DFT results

K2SnAs2 (space group Ibam) was studied in r²SCAN (remark: doubtful), where its electron effective mass equals 0.19 m_0.

Within LAK, tetragonal Hf₃O₁₀Pb₄ (space group I4/mmm, no. 139) (lattice fixed to that of Ba₄Hf₃O₁₀) is found to have an electron effective mass of 0.44 m_0.